According to r2SCAN meta-GGA, HfZrC (C2/m) has a mean interband ε2 from 800 to 2500 nm of 23.
According to r2SCAN meta-GGA, Hf2PdCu3Al2 (P-4m2) has a mean interband ε2 from 800 to 2500 nm of 26.
At the r²SCAN+rVV10 level, TlMn$_{3}$S$_{6}$ (#164) shows a mean interband ε2 from 800 to 2500 nm of 15.
According to r2SCAN meta-GGA, HfPd$_{5}$Sn (#123) has a mean interband ε2 from 800 to 2500 nm of 22.